Simulation summary

PET-OMat-S (machine-learned potential) run on CuPt-ordered InGaAs2 (space group R3m), under biaxial strain of +3.6% in the (0001) plane, other dimensions fixed finished: strain energy = 25.64 meV atom⁻¹, average in-plane normal stress (+ tensile, − compressive) = 3.898 GPa
PET-MAD-S 1.6 (machine-learned potential) run on intermetallic Ni3Cu3Sn2 (space group Pm), -2% [100] uniaxial strain finished: strain energy = 1.911 meV atom⁻¹, tension-positive uniaxial stress = -2.371 GPa
PET-MAD-S 1.6 (machine-learned potential) run on In4GaP3Sb2 (space group R3m), -1.5% isotropic strain within the (0001) plane finished: strain energy = 4.290 meV atom⁻¹, average in-plane normal stress (+ tensile, − compressive) = -1.623 GPa
Stillinger-Weber (force field) run on cadmium zinc sulfide (Cd2ZnS3) (space group I-4m2), +1.5% isotropic strain within the (001) plane finished: strain energy = 3.931 meV atom⁻¹, average in-plane normal stress (+ tensile, − compressive) = 1.792 GPa
DFT (PBEsol) run on BaSb2 (space group P21/m), -2.4% uniaxial strain along [001] finished: strain energy = 1.463 meV atom⁻¹, tension-positive uniaxial stress = -0.582 GPa
DFT-LDA run on Pb3Sn3S5Se (space group Cm), -3% isotropic strain within the (001) plane (remark: doubtful: the cells may differ in a second way, such as a distortion that only some of them made, so their differences needn't come from the stated change) finished: strain energy = 13.35 meV atom⁻¹
DFT (PBEsol) run on intermetallic LiHg3 (space group P63/mmc), +1.2% isotropic strain within the (0001) plane (remark: doubtful) finished: strain energy = 0.750 meV atom⁻¹
SevenNet-0 (machine-learned potential) run on tungsten trisulphide (WS3) (space group Pm-3m), +4.5% isotropic strain within the (001) plane finished: strain energy = 58.95 meV atom⁻¹, average in-plane normal stress (+ tensile, − compressive) = 6.691 GPa